CsK2In3Br6 [C2/m] was studied in r²SCAN+rVV10, where its field gradient Vzz (Cs) equals 4.98 ×10²¹ V/m², its field gradient's asymmetry (Cs) equals 0.13, its quadrupole coupling size (Cs) equals 0.413 MHz, its highest NQR line (Cs) equals 0.088 MHz, its field gradient Vzz (K) equals -0.53 ×10²¹ V/m² and its field gradient's asymmetry (K) equals 0.59.
AlRhHf [#62] was studied in r2SCAN, where its reflectance (450 nm) equals 49 %, its reflectance (550 nm) equals 50 %, its reflectance (633 nm) equals 54 % and its reflectance (650 nm) equals 54 %.
SnAu$_{2}$Sc [#63] was studied in r2SCAN, where its electrons per atom (filled shells, Sn 5p) equals 3.0 and its band centre from the Fermi level (filled shells, Sn 5p) equals -3.52 eV.
Within r2SCAN, Fe$_{2}$HfP$_{2}$ [#11] is found to have a volume of 12.6 Å³ per atom.
NiPTe [#60] was studied in r²SCAN+rVV10, where its field gradient Vzz (Te) equals 29.5 ×10²¹ V/m² and its field gradient's asymmetry (Te) equals 0.86.
Within r2SCAN, KBaGdMo3O12 [C2] is found to have a volume of 15.2 Å³ per atom.
K3Li2VF8 [P-3m1] was studied in r²SCAN+U, where its energy above hull equals 71 meV/atom and its density equals 2.75 g/cm³.
Within r2SCAN, the 99Ru Mössbauer parameters of RuMn$_{8}$Nb$_{3}$ [#156] is found to have an isomer shift against Ru metal (Ru) of -0.22 mm/s, a quadrupole coupling (Ru) of 0.19 mm/s, a field gradient Vzz (Ru) of 2.45 ×10²¹ V/m² and a field gradient's asymmetry (Ru) of 0.21.
Within r²SCAN+U, Ni$_{9}$ZnO$_{10}$ [#2] is found to have an elastic constant (C24) of 10.9 GPa, an elastic constant (C25) of 9.5 GPa, an elastic constant (C26) of 10.6 GPa, an elastic constant (C34) of -4.2 GPa, an elastic constant (C35) of -17.5 GPa and an elastic constant (C36) of 2.3 GPa.
PuUTl$_{2}$Br$_{8}$ [#10] was studied in r²SCAN+U, where its magnetisation equals 0.20 T.
Within r2SCAN, Zn$_{5}$Cu$_{2}$Ni$_{5}$ [#12] is found to have a width of hyperbolic range of 0.00 eV and a mean interband ε2 from 800 to 2500 nm of 40.
Within r2SCAN, LaZn2Ge2 [P4/nmm] is found to have a unscreened plasma energy of free electrons of 4.74 eV, a least unscreened plasma energy over polarisations of 1.62 eV, a lowest plasmon of 14.19 eV, a sunlight absorbed by an opaque piece of 38 %, a daylight through a 10 nm film of 17 % and a width of hyperbolic range of 0.32 eV.
Within r²SCAN+rVV10, FeTiTe2 [Pmna] is found to have a mean Bader charge (Fe) of 0.15 e, a mean Bader charge (Ti) of 1.32 e and a mean Bader charge (Te) of -0.74 e.
Rh$_{3}$SBr$_{7}$ [#156] was studied in r²SCAN + SOC, where its valence spin splitting equals 27 meV and its conduction spin splitting equals 33 meV.
Within r2SCAN, Cs2RbPuO5 [Immm] is found to have a distance to the next valence band of its spin of 0.06 eV.
Within r2SCAN, La3Mg4Ir4 [Immm] is found to have an interband ε2 (3 eV) of 15 and an interband ε2 (5 eV) of 6.7.